Calculated properties

- AlRuLa2O6 (I4/m), +1.5% biaxial strain in the (001) plane: DFT (PBEsol) cell volume per atom 12 Å^3/atom
- Zr10AlGaSn6 (P-31m): DFT-LDA (remark: doubtful: it includes the strain energy of another functional's geometry) E_f -0.7 eV/atom
- BaCaTi2O6 (I-42m), on the lattice of SrCaTi2O6: PBE0 calculated electronic band gap 4.4 eV
- TiSiO4 (Cc): DFT (PBE) (remark: doubtful) direction-averaged hole mass mh (harmonic mean) 3.528 m₀
- Cd4S2TeSe (P-4m2): r2SCAN meta-GGA calculated lowest direct band-gap energy E_dir 0.924 eV
- Hf4Fe7Ge6 (Im-3m): DFT (PBE) E_f -0.5 eV/atom
- Co6NbTa (P4/mmm), +1.6% biaxial strain in the (001) plane: DFT (PBE) calculated electronic band gap 0.0 eV
- Al2ScBN4 (Cm), at 6 GPa: r2SCAN meta-GGA calculated electronic band gap 2.3 eV